{"formula": "cobalt disilicide (CoSi2)", "sg": "Fm-3m", "case": "(111) cleavage with Mn replacing Co atoms at the fracture plane, fluorite-type structure, 2.05 Mn per nm² (1 per 4 primitive surface cells), charge-neutral cell, cleaved between atomic planes 1.53 Å apart, Si-terminated on both sides", "xc": "r2SCAN", "energy per unit area to pull the two half-crystals rigidly apart by 0.25 Å [J/m^2]": 0.405, "energy per unit area to pull the two half-crystals rigidly apart by 0.45 Å [J/m^2]": 0.990, "energy per unit area to pull the two half-crystals rigidly apart by 0.65 Å [J/m^2]": 1.566, "energy per unit area to pull the two half-crystals rigidly apart by 0.9 Å [J/m^2]": 2.169, "energy per unit area to pull the two half-crystals rigidly apart by 1.4 Å [J/m^2]": 2.899, "energy per unit area to pull the two half-crystals rigidly apart by 2.2 Å [J/m^2]": 3.212}